Q: What does r2SCAN meta-GGA give for Sr₃CaMgIn₃ (space group R3m, #160)?
A: The bulk modulus is 30 GPa.

Task: estimate the PBEsol+DMFT result for CaRu₂O₆ (space group P-31m, #162).
Answer: largest lasting moment of a d shell in the paramagnet 0.872 μB and largest instantaneous moment of a d shell 1.895 μB

Q: What does DFT (PBEsol) give for a neutral Ga vacancy (site 3 of 5) in InGa5N5Sb (space group P3m1) (36-atom cell)?
A: The density of states within about 0.4 eV of the Fermi level is 0.281 states/eV per atom.

Task: estimate the r2SCAN meta-GGA result for C on the N site in ordered In₁.₅Ga₁.₅NAs₂ (space group Cm, #8) (sublattice concentration 1/6).
Answer: substitution energy 2.0 eV

Q: What does vdW-DF-cx give for CaPd₄Ga₂Al (space group R-3m, #166) (remark: doubtful)?
A: The density of states within about 0.4 eV of the Fermi level is 0.359 states/eV per atom.

Q: What does HSE06 hybrid DFT give for the (010) surface of MgHgZnS3 (space group Imm2) (4.0 Å film)?
A: The mean distance to the nearest neighbour is 2.335 Å, the distance between the film's outermost nuclei is 2.352 Å and the shortest distance between two atoms is 2.249 Å.

Q: What does optB88-vdW give for Pt₃Sn₂ (space group Cmcm, #63)?
A: The density of states within about 0.4 eV of the Fermi level is 0.384 states/eV per atom.

Q: What does HSE06 hybrid DFT give for neutral In on the Bi site in In₂BiSbTe₄ (space group P2/m, #10) (32-atom host supercell)?
A: The calculated gap between filled and empty levels is 0.000 eV.

Q: What does Stillinger-Weber (force field) give for Cd₂Hg₄Zn₆Te₅Se₇ (space group C2, #5)?
A: The transverse speed of sound in a polycrystal is 1.921 km/s and the elastic Debye temperature is 212.0 K.

Q: What does r2SCAN meta-GGA give for Mg₈Ni₅PdCu₂ (space group P2/m, #10)?
A: The volume is 14 Å³/atom.

Task: estimate the DFT-LDA result for an IrIn₂O₆(001) slab (space group P4₂/mnm, #136) (19.7-Å-thick slab) (remark: doubtful: it includes the strain energy of another functional's geometry).
Answer: surface energy 1.9 J/m2

Q: What does MACE-MPA-0+D3(BJ) (machine-learned potential) give for ordered YSc₀.₅Ga₀.₅N₂ (space group C2/m, #12)?
A: The lowest optical phonon at the zone centre (negative if imaginary) is 39.52 cm⁻¹.

Task: estimate the WC result for a TiMo(010) slab (space group Pmmn, #59) (14.1-Å-thick slab) (remark: doubtful: it includes the strain energy of another functional's geometry).
Answer: surface energy 2.9 J/m2

Q: What does PET-MAD-S 1.6 (machine-learned potential) give for the (110) surface of CaYAuSn (space group F-43m) (12.9 Å film)?
A: The surface energy is 0.8 J/m2.

Q: What does HSE06 hybrid DFT give for the (100) surface of NbW2Mo4 (space group Fmmm) (7.9 Å film)?
A: The work function is 4.1 eV.

Task: estimate the DFT (PBEsol) result for a CoNi₂Zn(100) slab (space group I4/mmm, #139) (5.3-Å-thick slab).
Answer: surface energy 2.3 J/m2